Computed values

overall reaction Mo(C₆H₆)₂(g) + 6 CH₃CH(CH₃)OH(g) → Mo(s) + 6 CH₃C(CH₃)O(g) + 6 C₂H₄(g) / optB88-vdW//rev-vdW-DF2 (remark: this method missed its lab check, putting depositions too far uphill) / ΔEel for the reaction: 3.88 eV / Gibbs reaction energy at 200 °C, all gases at 1 bar each: -1.49 eV / Gibbs reaction energy at 300 °C, all gases at 1 bar each: -2.48 eV / Gibbs reaction energy at 400 °C, all gases at 1 bar each: -3.46 eV
reaction Ru(acac)3(g) + 24 N2O(g) → Ru(s) + 15 CO2(g) + 21/2 H2(g) + 24 N2(g), acac: acetylacetonate / RPBE//rev-vdW-DF2 (remark: this method missed its lab check, putting depositions too far uphill) / ΔEel for the reaction: -55.82 eV / Gibbs reaction energy at 200 °C, all gases at 1 bar each: -75.03 eV / Gibbs reaction energy at 300 °C, all gases at 1 bar each: -78.38 eV / Gibbs reaction energy at 400 °C, all gases at 1 bar each: -81.79 eV